Q: What does DFT (r2SCAN) give for tetragonal NbCo₅Ga₄ (P4/mmm)?
A: The volume per atom is 12.3 Å3/atom.

Q: What does r²SCAN+rVV10 give for RbPbI3 (Pnma)?
A: The volume per atom is 42.3 Å3/atom.

Q: What does DFT (r2SCAN) give for tetragonal Zr₄TaIn₃ (I4/mmm)?
A: The volume per atom is 21.5 Å3/atom.

Task: estimate the DFT (r2SCAN) result for La2PuO6 (Immm).
Answer: volume per atom 14.2 Å3/atom